Simulation summary

MoFe₂ Laves phase by r2SCAN+DMFT at 600 K with a fixed double counting, paramagnetic → DMFT bandgap E_g in the PM phase 0.0 eV, maximum root-mean-square z component of the instantaneous local moment in DMFT 1.97 Bohr magnetons, long-time local moment from DMFT 0.76 Bohr magnetons
C1 Ca1 Mn1 (space group P4/nmm), double counting: fixed, kelvin: 600 by r2SCAN+DMFT at 600 K with a fixed double counting, paramagnetic → DMFT bandgap E_g in the PM phase 0.0 eV, maximum root-mean-square z component of the instantaneous local moment in DMFT 1.96 Bohr magnetons